{"compound": "amorphous Ga-Zn oxide (Ga:Zn = 1:2)", "system": "H atom (neighbours Zn at 1.58 Å (which has 3 O), Zn at 1.96 Å (4 O); nearest O at 2.61 and 2.62 Å) at interstitial H (charge -1; as H on metal; nearest metals Zn at 1.6 Å, Zn at 2.0 Å, Zn at 2.7 Å, Zn at 2.9 Å and Zn at 3.0 Å)", "method": "r2SCAN", "remark": "such values missed their lab check, which had only other elements; a learned potential made the glass; usually not the lowest form at this charge; includes a lasting rearrangement of the glass", "nuclear quadrupole coupling constant C_Q of ²H [MHz]": 0.056, "quadrupolar asymmetry": 0.42}
{"compound": "amorphous In-Ga-Zn oxide (In:Ga:Zn = 2:3:1)", "system": "H atom (of a hydroxyl; nearest O at 0.989 and 1.70 Å; its O has Ga at 1.96 Å (which has 5 O), Ga at 2.09 Å (5 O), In at 2.19 Å (6 O)) at interstitial H (charge +1; as a hydroxyl; nearest metals Ga at 2.6 Å, Ga at 2.6 Å, In at 2.7 Å, Zn at 2.8 Å and Ga at 2.8 Å)", "method": "HSE06 on r2SCAN geometries", "remark": "such values missed their lab check, which had only other elements; a learned potential made the glass; includes a lasting rearrangement of the glass", "nuclear quadrupole coupling constant C_Q of ²H [MHz]": 0.217, "quadrupolar asymmetry": 0.03}